Computed values

According to HISS, the (110) face of Ba5Sr4Mg (space group P4/mmm, no. 123) (d_slab = 12.3 Å) (remark: doubtful: it includes the strain energy of another functional's geometry) has a surface energy of 0.33 J/m².

At the HSE06 hybrid DFT level, the (100) surface of Ni2HfGe2 (space group I4/mmm) (3.8 Å film) (remark: doubtful: it includes the strain energy of another functional's geometry) shows a surface energy of 1.70 J/m².

At the PET-MAD-S 1.6 (machine-learned potential) level, the (100) face of GaAl4PAs4 (space group Imm2, no. 44) (d_slab = 4.0 Å) shows a surface energy of 0.68 J/m².

According to r2SCAN+SOC, the (100) surface of YCu2Ga2 (space group P4/nmm) (6.1 Å film) has a surface energy of 1.47 J/m².

At the HSE06 hybrid DFT level, the (11-20) face of Ca2Au2PSb (space group P3m1, no. 156) (d_slab = 4.4 Å) (remark: doubtful: it includes the strain energy of another functional's geometry) shows a surface energy of 0.68 J/m².

At the optB88-vdW level, the (100) face of NaBaAgSnSe4 (space group I-4, no. 82) (d_slab = 14.8 Å) (remark: doubtful: it includes the strain energy of another functional's geometry) shows a surface energy of 0.39 J/m².

According to BEEF-vdW, the (110) face of SrAuBi (space group F-43m, no. 216) (d_slab = 10.0 Å) (remark: doubtful: it includes the strain energy of another functional's geometry) has a surface energy of 0.51 J/m².

According to MEAM (force field), the (101) face of PtCu2 (space group I4_1/amd, no. 141) (d_slab = 10.9 Å) has a surface energy of 1.98 J/m².

According to r2SCAN meta-GGA, the (010) surface of Ag2TlAsS4 (space group I222) (10.1 Å film) has a surface energy of 0.19 J/m².

According to HSEsol+SOC, the (100) face of BaCu2Si (space group Pmmn, no. 59) (d_slab = 12.5 Å) (remark: doubtful: it includes the strain energy of another functional's geometry) has a surface energy of 0.93 J/m².

At the PET-MAD-S 1.6 (machine-learned potential) level, the (010) face of ordered Hg0.5Zn0.5S (space group Pmn2_1, no. 31) (d_slab = 8.0 Å) shows a surface energy of 0.27 J/m².

According to HSE06 hybrid DFT, the (001) face of Co8Ga (space group I4/mmm, no. 139) (d_slab = 7.0 Å) (remark: doubtful: it includes the strain energy of another functional's geometry) has a surface energy of 1.70 J/m².

At the r2SCAN meta-GGA level, the (100) surface of BaWFeP2 (space group I-4m2) (3.8 Å film) shows a surface energy of 1.28 J/m².

At the HSE06 hybrid DFT level, the (100) face of LaAuZn2Ge (space group I4mm, no. 107) (d_slab = 8.5 Å) (remark: doubtful: it includes the strain energy of another functional's geometry) shows a surface energy of 1.14 J/m².

At the HSE12s level, the (110) face of MgAg2Cu (space group Fm-3m, no. 225) (d_slab = 8.9 Å) (remark: doubtful: it includes the strain energy of another functional's geometry) shows a surface energy of 0.92 J/m².

According to r2SCAN meta-GGA, the (10-10) face of ZrTiGe (space group P-62m, no. 189) (d_slab = 18.3 Å) has a surface energy of 2.30 J/m².

According to r2SCAN meta-GGA, the (100) surface of CdSe (space group Pmmn) (10.8 Å film) has a surface energy of 0.33 J/m².

According to r2SCAN+rVV10, the (110) face of thortveitite-type cobalt pyrophosphate (d_slab = 15.0 Å) (remark: doubtful: it includes the strain energy of another functional's geometry) has a surface energy of 0.66 J/m².

According to HSE03, the (100) face of BaNiRuGe2 (space group I-4m2, no. 119) (d_slab = 8.1 Å) (remark: doubtful: it includes the strain energy of another functional's geometry) has a surface energy of 1.10 J/m².

According to optB88-vdW, the (110) surface of Ti2W (space group I4/mmm) (11.3 Å film) (remark: doubtful: it includes the strain energy of another functional's geometry) has a surface energy of 2.23 J/m².

At the MEAM (force field) level, the (100) face of D022 VPt3 (space group I4/mmm, no. 139) (d_slab = 7.7 Å) shows a surface energy of 2.59 J/m².

According to HSE06 hybrid DFT, the (11-20) face of Zn2In2O5 (space group R3m, no. 160) (d_slab = 6.9 Å) has a surface energy of 0.88 J/m².

At the MACE-MPA-0 (machine-learned potential) level, the (110) face of Sc2CoGa (space group Fm-3m, no. 225) (d_slab = 4.5 Å) (remark: not the ground state) shows a surface energy of 1.03 J/m².

According to r2SCAN meta-GGA, the (100) face of Ti2TaAl9 (space group C2/m, no. 12) (d_slab = 6.8 Å) has a surface energy of 1.68 J/m².